LiGeTaO5 (space group C2/c) by DFT-HSE06 -> net magnetization 0.0 μB per atom
Sc17TiMo3O36 (space group P1) by DFT-r2SCAN (remark: the magnetic order is undecided) -> net magnetization 0.0 μB per atom
Cd11Ti(CN2)12 (space group C2/m) by B3LYP (remark: the magnetic order is undecided) -> net magnetization 0.0 μB per atom
CdAsP (space group I212121) by HSEsol -> net magnetization 0.0 μB per atom
LaIr4B4 (space group P42/n) by DFT-r2SCAN -> net magnetization 0.0 μB per atom
Ti2ReZn (space group Fm-3m) by DFT-r2SCAN -> net magnetization 0.0 μB per atom
Re5Co2 (space group R-3m) by DFT-r2SCAN -> net magnetization 0.6 μB per atom
Cu8Ga7AlO16 (space group C2/m) by r2SCANh -> net magnetization 0.0 μB per atom
Ga4TiO8 (space group C2/m) by DFT-HSE06 -> net magnetization 0.0 μB per atom
half-Heusler MgNiBi by DFT-r2SCAN -> net magnetization 0.0 μB per atom
NaSn2P2 (space group R-3m) by vdW-DF3-opt2 -> net magnetization 0.0 μB per atom
Ag2Au2In (space group C2/c) by DFT-r2SCAN -> net magnetization 0.0 μB per atom
silicon(II) oxide (space group P4/nmm) by r2SCAN+rVV10 -> net magnetization 0.0 μB per atom
Sr24TiGe7O40 (space group Imm2) by r2SCANh -> net magnetization 0.0 μB per atom
LaCoSi (space group P4/nmm) by r2SCAN+rVV10 (remark: the magnetic order is undecided) -> net magnetization 0.0 μB per atom
Mg2CdS3 (space group Cmc21) by r2SCAN+rVV10 -> net magnetization 0.0 μB per atom